Calculated properties

compound	space group	system	experiment	theory	remark	result
TaNbP2	Cm	-	-	DFT (PBEsol)	-	atomic volume 15.5 Å³/atom
CuPt-ordered In0.5Ga0.5Sb	R3m	-	-	TPSS	-	atomic volume 32.7 Å³/atom
simple cubic As	-	-	-	DFT (r2SCAN)	doubtful	density of states N(E) averaged over approximately E_F ± 0.2 eV 0.382 states/eV per atom
ordered ZnTe0.25S0.25Se0.5	P3m1	under biaxial strain of +1% in the (0001) plane	-	DFT-LDA	-	m_e* 0.11 mₑ
hexagonal CdSe	-	under 2 GPa	CdSe (P63mc) at ambient pressure: electron mass 0.13 m_e (at Γ)	DFT (PBEsol)	-	m_e* 0.06 mₑ
ordered Hf0.5Ti0.5Se2	P-4m2	-	-	PET-OMat-S (machine-learned potential)	without LO-TO splitting	highest optical phonon frequency at Γ 237 cm-1
chalcopyrite In0.5Ga0.5P	I-42d	under biaxial strain of +1.5% in the (001) plane	-	GFN1-xTB (tight binding)	-	energy relative to the unstrained structure 3.183 meV/atom; average in-plane normal stress (+ tensile, − compressive) 1.393 GPa
lead copper telluride (PbCuTe2)	P4/mmm	-	-	r2SCAN+D3(BJ)	doubtful	average Fermi velocity 5.235 10⁵ m/s
Gd3Pt8Sn3	Pnnm	-	-	PBE+U	-	theoretical band gap on the k-point mesh, which may exceed the true gap (0 if below 0.1 eV) 0.00 eV
cesium gold oxide (CsAuO)	Cmcm	-	-	RPBE+D3	-	ΔE_f -0.64 eV/atom
intermetallic MoCu	P4/mmm	-	-	DFT (PBEsol)	-	aggregate shear-wave velocity V_S 2.536 km/s; θ_D from the mean sound velocity 358.9 K
rock-salt KCl	Fm-3m	-	density 1.988 g/cm³ (single crystal, given as specific gravity), a = 6.28 Å (298 K, x-ray diffraction)	DFT (PBEsol)	-	theoretical density 2.042 g/cc; mean nearest-neighbour (NN) spacing 3.118 Å; a 6.236 Å; average of the 6 shortest interatomic distances from the Cl site 3.118 Å